Crystal & Case & Theory & Remark & Result \\
\hline
the reaction AlH3(N(CH3)3)* → AlH3* + N(CH3)3* on Mo(110) precovered with 2.3 (Cp) per nm² & 1.75 nm² cell & optB88-vdW//rev-vdW-DF2 & the same calculation in rev-vdW-DF2 missed its lab check on clean surfaces' barriers; it may split as it lands & activation barrier relative to the adsorbed reactant 0.90 eV \\
the reaction Ru(Me-amd)2(CO)2* → Ru(Me-amd)2(CO)* + CO* on Ru(0001) precovered with 5.7 NH per nm² & 1.59 nm² cell, Me-amd: N,N'-dimethylacetamidinate & rev-vdW-DF2 & this method missed its lab check on clean surfaces' barriers & activation barrier relative to the adsorbed reactant 0.22 eV; apparent activation energy relative to the gas-phase reactant -3.14 eV \\